First-principles data

Task: estimate the r2SCAN result for tetragonal KRuAs (space group P4/nmm, tetragonal).
Answer: volume 29.8 Å³/atom

Task: estimate the r²SCAN+U result for orthorhombic LiCaVO$_4$ (space group Imma, orthorhombic).
Answer: theoretical minimum direct band gap 3.77 eV